Calculated properties

[RPBE on rescaled r2SCAN geometries] PtAl2 in Fm-3m, Cl trapped at a vacancy of Al, Cl next to 4 Pt and 6 Al (remark: not checked against measurements; a lower, broken-up form of the interstitial isn't counted): interstitial Cl–vacancy binding energy without zero-point correction (positive = attractive) = 2.32 eV, vacancy trap binding energy for the chlorine interstitial (attraction positive, r2SCAN ZPVE included) = 2.32 eV
[r²SCAN] Al3Sc in Pm-3m, Cl trapped at a vacancy of Sc, Cl next to 12 Al (remark: not checked against measurements): interstitial Cl–vacancy binding energy without zero-point correction (positive = attractive) = 2.54 eV, interstitial Cl–vacancy binding energy including zero-point energy (positive = attractive) = 2.55 eV
[PBEsol on rescaled r2SCAN geometries] cubic Mo₃Al in Pm3̄n, cubic, Cl bound to the Mo vacancy, 3 Al and 6 Mo around the chlorine atom (remark: not checked against measurements): interstitial Cl–vacancy binding energy without zero-point correction (positive = attractive) = 5.88 eV, vacancy trap binding energy for the chlorine interstitial (attraction positive, r2SCAN ZPVE included) = 5.91 eV
[RPBE on rescaled r2SCAN geometries] tetragonal Ru₂Al₃ in I4/mmm, tetragonal, Cl bound to the Ru vacancy, Cl coordination: 4 Ru + 5 Al, one Al atom shifted from Al site to Ru site (remark: not checked against measurements): interstitial Cl–vacancy binding energy without zero-point correction (positive = attractive) = 2.76 eV, vacancy trap binding energy for the chlorine interstitial (attraction positive, r2SCAN ZPVE included) = 2.78 eV
[r²SCAN] hexagonal TaN in P6̄2m, hexagonal, Cl bound to the Ta vacancy, energetically most favorable Ta site, Cl adjacent to 1 Ta and 6 N (remark: not checked against measurements; the small cell strains the interstitial, raising its energy; includes the vacancy's move to another kind of site): interstitial Cl–vacancy binding energy without zero-point correction (positive = attractive) = 3.65 eV, interstitial Cl–vacancy binding energy including zero-point energy (positive = attractive) = 3.67 eV
[r2SCAN+rVV10 on rescaled r2SCAN geometries] cubic RuAl in Pm3̄m, cubic, Cl bound to the Ru vacancy, 8 Al and 3 Ru around the chlorine atom (remark: not checked against measurements): interstitial Cl–vacancy binding energy without zero-point correction (positive = attractive) = 3.64 eV, vacancy trap binding energy for the chlorine interstitial (attraction positive, r2SCAN ZPVE included) = 3.69 eV
[r2SCAN+rVV10 on rescaled r2SCAN geometries] Ir in Fm-3m, Cl trapped at a vacancy, Cl next to 9 Ir (remark: not checked against measurements; the small cell strains the interstitial, raising its energy): interstitial Cl–vacancy binding energy without zero-point correction (positive = attractive) = 5.74 eV, vacancy trap binding energy for the chlorine interstitial (attraction positive, r2SCAN ZPVE included) = 5.80 eV
[PBEsol on rescaled r2SCAN geometries] Ni3Al in Pm-3m, Cl trapped at a vacancy of Ni, Cl next to 4 Ni and 4 Al (remark: not checked against measurements; run without spin, though r2SCAN would give the crystal moments; the small cell strains the interstitial, raising its energy): interstitial Cl–vacancy binding energy without zero-point correction (positive = attractive) = 3.45 eV, vacancy trap binding energy for the chlorine interstitial (attraction positive, r2SCAN ZPVE included) = 3.48 eV
[r²SCAN] cubic IrAl in Pm3̄m, cubic, Cl bound to the Al vacancy, 8 Ir and 6 Al around the chlorine atom (remark: not checked against measurements; the real crystal is probably full of vacancies, unlike this ideal one; the small cell strains the interstitial, raising its energy): interstitial Cl–vacancy binding energy without zero-point correction (positive = attractive) = 4.02 eV, interstitial Cl–vacancy binding energy including zero-point energy (positive = attractive) = 4.06 eV
[r²SCAN] cubic RhAl in Pm3̄m, cubic, Cl bound to the Al vacancy, 8 Rh and 6 Al around the chlorine atom (remark: not checked against measurements; the small cell strains the interstitial, raising its energy): interstitial Cl–vacancy binding energy without zero-point correction (positive = attractive) = 4.35 eV, interstitial Cl–vacancy binding energy including zero-point energy (positive = attractive) = 4.39 eV
[r²SCAN] cubic AuAl₂ in Fm3̄m, cubic, Cl bound to the Al vacancy, 4 Au and 6 Al around the chlorine atom (remark: not checked against measurements): interstitial Cl–vacancy binding energy without zero-point correction (positive = attractive) = 2.27 eV, interstitial Cl–vacancy binding energy including zero-point energy (positive = attractive) = 2.26 eV
[PBEsol on rescaled r2SCAN geometries] cubic OsAl in Pm3̄m, cubic, Cl bound to the Al vacancy, Cl coordination: 4 Al + 3 Os, one Os atom shifted from Os site to Al site (remark: not checked against measurements; the lone vacancy reconstructs, with one Os atom moved from its own site to a site of Al): interstitial Cl–vacancy binding energy without zero-point correction (positive = attractive) = 4.50 eV, vacancy trap binding energy for the chlorine interstitial (attraction positive, r2SCAN ZPVE included) = 4.53 eV